Computed values

| Compound | Symmetry | System | Functional | Remark | Result |
|---|---|---|---|---|---|
| H-containing amorphous SiOCN (11 at.% H, simulated as Si40O40N18C10H14) | - | reaction Si-N + H2O → Si-OH + H-N of one molecule with one Si-N bond, at one Si–N bond (1.68 Å) chosen for its low-lying transition state, where the attacked Si has 3 O and 1 N neighbors and the leaving N has 1 H and 2 Si, at 118° and 125° to the bond | r2SCAN on r2SCAN+rVV10 geometries | not checked against measurements; the glass is a bond-switching model | relative energy ΔE of the reactant complex (free gas + empty glass = 0) -0.47 eV |
| a-InGaZnO4 | - | O atom (bonded to 1 In and 2 Ga; 3.50 Å from the defect) at interstitial H (charge +1; as a hydroxyl; nearest metals Ga at 2.4 Å, Zn at 2.6 Å, Ga at 2.6 Å, Ga at 3.1 Å and Zn at 3.1 Å) | LAK on r2SCAN geometries | such values missed their lab check; a learned potential made the glass | C_Q(¹⁷O) 4.93 MHz |
| YAl2 | Fd-3m | chemical (antisite) disorder, chemical long-range order 0.01 on a scale from 0 for random to 1 for ordered | PBEsol | the lattice partly rebuilt itself on relaxing; a cell changed shape, which a film might not allow | typical spacing from one yttrium atom to the closest other yttrium atom 3.39 Å; typical distance d(Y–Al) to the closest Al atom 2.96 Å; typical spacing from one aluminum atom to the closest other aluminum atom 2.65 Å |
| single H trapped at an O vacancy in amorphous Ga–Zn–O with an Ga:Zn cation ratio of 1:1 | - | n-type limit (EF at the CBM), references ½O2 and ½H2 | HSE06 (relaxed in HSE06) | a learned potential made the glass; not checked against measurements | σ(E_f) over sites, q = +1 0.38 eV |
| the reaction Ru(cymene)(tmm)* → Ru(CH2C(CH)CH2)(cymene)* + H* on Ru(0001) precovered with 10.1 H per nm² | - | 1.59 nm² cell, cymene: p-cymene, tmm: trimethylenemethane | harmonic transition-state theory on r2SCAN+rVV10//rev-vdW-DF2 | the same calculation in rev-vdW-DF2 missed its lab check on clean surfaces' barriers; the search may have missed a lower arrangement of the layer; any barrier to entering the layer is left out; may be too fast, as any rise to the separated fragments isn't counted | log10 of the reactive sticking coefficient at 300 °C, neglecting site blocking by the layer 0.0 |
| hexagonal germanium dioxide | - | vacancy-vacancy pair (V(O)–V(O)), charge +1, spin 1/2, about C1 symmetry, nucleus: Ge with 2 O at 1.78 Å and 1 Ge at 2.56 Å, with the most spin | HSE06 | this charge is never the stable one; the isotropic part lacks core polarization | ⁷³Ge A-tensor principal component with the smallest absolute value -368 MHz; ⁷³Ge A-tensor principal component (second largest in magnitude) -372 MHz; largest-magnitude principal value of the ⁷³Ge hyperfine tensor -435 MHz |
| dissociation of CH2FCN⁺ into CH2F⁺ and CN in the gas phase | - | parent molecule: fluoroacetonitrile | ωB97M-V//ωB97X-D3(BJ) | not checked against measurements | 0 K dissociation energy 1.84 eV |
| the gas-phase dissociative ionization e⁻ + OsO2Cl2 → OsO2Cl⁺ + Cl + 2 e⁻ | - | - | ωB97M-V//ωB97X-D3(BJ) | not checked against measurements | 0 K thermochemical threshold energy 12.44 eV |